First-principles data

Compound  System  Method  Remark  Isotropic ¹¹B hyperfine coupling a [MHz]  Axial ¹¹B hyperfine coupling b (A∥ = a + 2b) [MHz]
cubic boron nitride  interstitial B (B<sub>i</sub>), charge 0, spin 1/2, about C2v symmetry, nucleus: B with 4 N at 1.52 to 1.57 Å, 3.55 Å from the atom with the most spin, mean of 4 alike  r2SCAN on HSE06 geometries  in a test radical the isotropic part was over 25% off the all-electron value  5.31  0.86